DFT results

Nb₂Cd₃As₄ (P-43m) | DFT-LDA | density of states within about 0.2 eV of the Fermi level: 0.724 states/eV per atom
2H-SiC (P63mc), started as wurtzite | r²SCAN (remark: doubtful: it includes the strain energy of another functional's geometry) | formation energy: -0.4 eV per atom; vs measured: SiC (β, cubic, F-43m): formation enthalpy = -65.3 kJ/mol (298 K)